Task: estimate the r2SCAN meta-GGA result for trigonal PdPt2NiSiGe [P3m1] ((1,1) superlattice).
Answer: volume 14.6 Å³/atom

Task: estimate the r2SCAN meta-GGA result for tetragonal Sr2Mg2BiSb [I4mm] ((1,1) superlattice).
Answer: energy of formation -0.80 eV/atom

Q: What does MGGAC give for monoclinic Ge4N4SO [Cm] (remark: doubtful)?
A: The hole mass (harmonic mean over directions) is 2.065 m_e.

Q: What does DFT-LDA give for Heusler FeCo2Ge [Fm-3m]?
A: The theoretical band gap is 0.00 eV.

Q: What does vdW-DF-cx give for rhombohedral CoPdMnNi [R3m] ((1,1) superlattice) (remark: doubtful)?
A: The theoretical band gap is 0.00 eV.

Task: estimate the LAK result for tetragonal Ca2LaGeN [P4/mmm] (remark: doubtful: it includes the strain energy of another functional's geometry).
Answer: energy of formation -0.99 eV/atom

Task: estimate the r2SCAN+rVV10 result for tetragonal MnNiS2 [P-4m2].
Answer: lattice constant a 3.561 Å, lattice constant c 5.052 Å, density 4.608 g/cm³, mean distance to the nearest neighbour 2.181 Å and mean distance from S to its 4 nearest neighbours 2.181 Å

Task: estimate the r2SCAN meta-GGA result for orthorhombic Sr2Y2Ag2SeSTe4 [Amm2].
Answer: volume 28.6 Å³/atom